rev-vdW-DF2 run on (112) slab of tetragonal MoSi2 with one P atom substituted at the Mo site 1.1 Å below its Si-terminated surface, P moves off-site on relaxation (remark: this method missed its lab check on pure metals) finished: substitutional impurity formation energy (μ_P set by gaseous PH3 minus 3/2 H2, μ_Mo by bulk solid Mo) = 1.98 eV, seg. energy (ref. like site at depth 5.0 Å, negative favors this site) = -2.12 eV
BEEF-vdW on rescaled rev-vdW-DF2 geometries run on substitutional Cl at a site 4.3 Å below the Rh(111) surface (remark: the same calculation in rev-vdW-DF2 missed its lab check on pure metals) finished: E_sub (Cl from HCl(g) − ½H2(g), Rh to Rh(s)) = 3.54 eV
RPBE on r2SCAN geometries run on La on Ta's site in amorphous Ta50Si20N30, mean over sites (remark: not checked against measurements; a learned potential made the glass) finished: site-substitution energy against elemental bulk La and Ta = 0.76 eV
rev-vdW-DF2 run on single Mg-for-Ti substitution 1.3 Å under the terminating Al plane of Al3Ti(110) (remark: this method missed its lab check on pure metals) finished: Mg_Ti defect formation energy with chemical potentials from solid Mg and solid Ti = 1.45 eV, seg. energy (ref. like site at depth 4.0 Å, negative favors this site) = -0.04 eV
BEEF-vdW on rescaled rev-vdW-DF2 geometries run on Si in place of one Ti atom 1.1 Å below the Si/Ti-terminated Ti5Si3(0001) surface (remark: the same calculation in rev-vdW-DF2 missed its lab check on pure metals) finished: Si_Ti defect formation energy with chemical potentials from solid Si and solid Ti = 1.74 eV, seg. energy (ref. like site at depth 3.8 Å, negative favors this site) = 0.12 eV
RPBE on rescaled rev-vdW-DF2 geometries run on In_Si in PtSi(011) (Si termination, depth 5.1 Å), b < a < c setting (remark: the same calculation in rev-vdW-DF2 missed its lab check on pure metals) finished: substitutional impurity formation energy (μ_In set by gaseous InH3 minus 3/2 H2, μ_Si by bulk solid Si) = -0.99 eV
RPBE on r2SCAN geometries run on Al_W substitutional defect in amorphous WSi2, averaged over sites (remark: not checked against measurements; a learned potential made the glass) finished: site-substitution energy against elemental bulk Al and W = 0.92 eV
r2SCAN+rVV10 on rescaled rev-vdW-DF2 geometries run on one oxygen atom incorporated substitutionally on the titanium sublattice 1.0 Å beneath the C49-TiSi2(021) surface terminated by silicon, axes a < c < b, O relaxes off the site (remark: the same calculation in rev-vdW-DF2 missed its lab check on pure metals; the real surface would probably be partly covered by its own adatoms) finished: substitutional formation energy E_f (μ_O from gaseous H2O minus H2, μ_Ti from bulk solid Ti) = 2.05 eV, seg. energy (ref. like site at depth 4.5 Å, negative favors this site) = -1.55 eV